## OH-terminated α-cristobalite SiO2(101) bearing 4.9 single Si–OH groups per square nanometer, Ru atom (in C7H5O2Ru; bonded to 7 C, and to O of the surface) of the adsorbed product of the step O-H* + RuCpEt(CO)2 → O-Ru(C5H5)(CO)2* + C2H6, coverage 0.61 per nm²
r2SCAN ΔSCF on r2SCAN+rVV10 geometries results
remark: its lab check passed, but had no case like this; its calibration, in a metal, may not carry over; the product may have lower forms; less sure for a transition metal in a compound
E_B(Ru 3d5/2) (adsorbate-free surface E_vac = 0, calibrated to one experimental line): 288.46 eV

## clean Ru(0001) surface, surface Ru atom (bonded to 9 Ru, and to O of the adsorbate; 0.1 Å above the adsorbate-free surface's top heavy atom; one of 2 alike) beside intact adsorbed MoO2Cl2, coverage 0.99 per nm²
RPBE ΔSCF on r2SCAN+rVV10 geometries results
remark: its lab check passed, but had no case like this; partly dissociated, with a bond stretched by over 18%; at best metastable, as a reacted form is lower
Ru 3d5/2 core-level binding energy (CLBE, Fermi-level reference, aligned to one measured peak): 279.91 eV
Ru 3d5/2 CLS relative to the substrate component: -0.08 eV

## clean (110) surface of RuAl, surface Ru atom (bonded to 6 Al and 4 Ru, and to Cl of the adsorbate; 0.1 Å above the adsorbate-free surface's top heavy atom; one of 4 alike) beside intact adsorbed Si2Cl6, coverage 1.00 per nm²
RPBE ΔSCF on r2SCAN+rVV10 geometries results
remark: its lab check passed, but had no case like this; its calibration, in a metal, may not carry over; at best metastable, as a reacted form is lower
Ru 3d5/2 core-level binding energy (CLBE, Fermi-level reference, aligned to one measured peak): 278.72 eV

## clean (010) face of orthorhombic NiSi (Pnma, shortest axis b), Ru atom (in C10H10Ru; bonded to H and 9 C, and to Si of the surface) of reacted RuCp2 (rearranged), coverage 0.89 per nm²
r2SCAN ΔSCF on r2SCAN+rVV10 geometries results
remark: its lab check passed, but had no case like this; the thin slab distorts; the surface is metastable, as it has a lower form; its calibration, in a metal, may not carry over; other products may be lower; less sure for a transition metal in a compound
Ru 3d5/2 core-level binding energy (CLBE, Fermi-level reference, aligned to one measured peak): 281.07 eV